HSE06 predicts that CdCu2GeS2Te2 (space group Fmm2) (remark: without LO-TO splitting) has a maximum zone-center phonon frequency (no LO-TO splitting) of 335 cm⁻¹.
MACE-MPA-0+D3(BJ) (machine-learned potential) predicts that TaNaOCl4 (space group C2) (remark: without LO-TO splitting) has a maximum zone-center phonon frequency (no LO-TO splitting) of 460 cm⁻¹.